compound; space group; case; method; remark; result; expt.
bare Pt(111) versus methylated amorphous SiO2 (a model of SiOCH), with 2.8 Si-CH3 and 1.4 OH per nm²; -; initial uptake of tricarbonyl(2,3-dimethylbutadiene)ruthenium with no inhibitor, precursor at 10 Pa; transition-state theory on optB88-vdW//r²SCAN+rVV10 (no better than guessing on published processes); "r2SCAN+rVV10 missed its lab check on sticking probabilities; first steps on ideal surfaces, not a film's selectivity; one patch of a glass that a learned potential made; the limits are for a further step that takes 1 s or no time; the slab may have a lower form; this approach missed its lab check on selectivity; uptake on Pt(111) may be too high; uptake on SiOCH may be too low"; "lower bound on log10(r_uptake on Pt(111) / r_uptake on SiOCH) at 250 °C 9.7; lower bound on log10(r_uptake on Pt(111) / r_uptake on SiOCH) at 350 °C 9.2; log10(uptake rate on Pt(111) / uptake rate on SiOCH) at 250 °C, upper limit 11.5; log10(uptake rate on Pt(111) / uptake rate on SiOCH) at 350 °C, upper limit 11.7"; -
an isolated pair of neutral Li and Pb atoms; -; lowest electronic state found, relative to the separate atoms; scalar-relativistic PBE0; "not checked against measurements; lacks spin-orbit coupling, which matters here"; "energy relative to the separated atoms at R = 1.3 Å 13.10 eV; energy relative to the separated atoms at R = 1.4 Å 9.093 eV; energy relative to the separated atoms at R = 1.5 Å 6.243 eV; energy relative to the separated atoms at R = 1.6 Å 4.048 eV; energy relative to the separated atoms at R = 1.8 Å 1.256 eV; energy relative to the separated atoms at R = 2 Å -0.221 eV"; -
an isolated pair of neutral Al and Ni atoms; -; lowest electronic state found, classical scattering by the repulsive part of the potential, Al striking Ni at rest, by laboratory energy; scalar-relativistic r²SCAN; not checked against measurements; "nuclear contribution to the stopping cross section at 146 eV 176 eV Å²; nuclear contribution to the stopping cross section at 438 eV 321 eV Å²; nuclear contribution to the stopping cross section at 1460 eV 519 eV Å²; nuclear contribution to the stopping cross section at 4379 eV 717 eV Å²"; -
graphite (C); P63/mmc; -; optB88-vdW//rev-vdW-DF2; on a k-mesh that can miss the band edges; computed E_gap 0.42 eV; band gap = 0.0 eV (graphite, 0 K)
first transition state in the aqueous cleavage of the Si-H bond of Si(OH)F2-H by OH⁻; -; "3 further explicit waters, etchant at 1 mol/L, associative path; at this point: Si-O forms and 2 H transfers"; ωB97M-V/SMD//B3LYP-D4; -; "bond order (Wiberg) of the Si–H linkage to the departing fragment 0.83; intrinsic atomic orbital (IAO) charge on the Si center 1.74 e; intrinsic atomic orbital (IAO) charge of the departing hydrogen -0.24 e; Si-O Wiberg bond order (forming bond) 0.23"; -
a-InGaZnO (In:Ga:Zn = 2:1:3) with one O atom replaced by F; -; O site with bond lengths of 1.98, 2.02 Å (O–Zn) and 2.07, 2.23 Å (O–In) before defect formation, εF at the CBM, μ = ½E(F2) and ½E(O2); DD-PBE0; "a learned potential made the glass; not checked against measurements; one site in one model; includes a lasting rearrangement of the glass"; ΔEf (charge -1) 1.56 eV; -
O at the Σ3 (112)[1-10] coherent twin boundary in bcc Mo; -; interstitial solute, 1.37×10¹⁴ atoms/cm²; r²SCAN + Landauer transport; "this method missed its lab check on pure metals' clean boundaries; may not be converged"; "solute-induced increase in specific grain boundary resistance 0.095 fΩ m²; specific resistance (resistance × area) 0.755 fΩ m²; average reflection probability R 47.6 %; G/A (Landauer) 0.6294 ×10¹⁵ S/m²"; -
interstitial Tl in amorphous SiO2; -; net charge 0, mean of per-cell minimum-energy sites; r²SCAN+rVV10 on r²SCAN geometries; "not checked against measurements; a learned potential made the glass"; "solution energy relative to bulk Tl 1.66 eV; solution energy relative to a free Tl atom -0.69 eV"; -
Br-adsorbed NiSi(010) (10.6 atoms/nm² on the bare surface, Pnma setting with b shortest); -; 1.13 nm^2 surface supercell; r²SCAN+rVV10; "a rebuilt layer, which a real surface needn't reach; the starting surface has a lower form"; "Q_Bader (mean) of added Br bound to 1 Si -0.66 e; mean Br-Si bond length for added Br bonded to 1 Si 2.237 Å"; -
wurtzite AlN co-doped with Ca (8.33% of cation sites) and V (4.17% of cation sites); -; zero stress, one Al42Ca4V2N48 special quasirandom structure (SQS); HSE; this method missed its lab check; computed E_gap (counting any defect levels) 2.56 eV; -
polar orthorhombic (Pca21) HfO2; -; (101) film at -1% biaxial strain; r²SCAN+rVV10; -; "density (ρ) 10.681 g/cm^3; effective polar phonon frequency ω_eff 319 1/cm"; -
amorphous 1:1:2 indium-gallium-zinc oxide; -; O atom (bonded to 4 Zn at 1.86 to 2.18 Å), non-defective cell, melt-quench realization 6; LAK on r²SCAN geometries; "such values missed their lab check; a learned potential made the glass"; ¹⁷O quadrupole coupling C_Q (eQV_zz/h) -1.78 MHz; -
amorphous In_2Zn_1O_x; -; -; HSE; a learned potential made the glass; "In character of the lowest unoccupied state 37 %; Zn character of the lowest unoccupied state 13 %; O character of the lowest unoccupied state 50 %"; -
β-Si3N4(0001) with 6.0 NH2 and 6.0 NH per nm²; -; "etch step (*N)2(*NH)Ge(NH2) + HF(g) + H2O(g) → (*N)2(*NH)GeF + H2O(g) + NH3(g) (HF replacing NH2, with H2O as the proton's relay; Ge in place of the reacting Si atom), 1.50 nm² cell"; r²SCAN+rVV10; -; Δμ per cell along the outward normal (final minus initial surface, any gaseous product removed) -0.19 e Å; -
pristine bixbyite In2O3(111) surface; -; 1.78 nm^2 surface supercell; r²SCAN+rVV10; -; "Ev of the slab relative to E_vac -6.50 eV; conduction band minimum of the slab relative to vacuum -5.09 eV"; -
CH adsorbed on Al/Sc-terminated Al3Sc(111) precovered with 14.6 N per nm²; -; 1.16 nm² cell; r²SCAN+rVV10//rev-vdW-DF2; "the same calculation in rev-vdW-DF2 missed its lab check on clean surfaces; the surface itself rearranges; the layer rearranges into a lower form than its reference; the layer has a lower arrangement that the search missed; may include a further rebuilding of the surface"; "formation energy relative to CH4(g) and H2(g) 0.78 eV; coverage-induced change in adsorption energy from the clean surface (positive if weaker) -0.54 eV"; -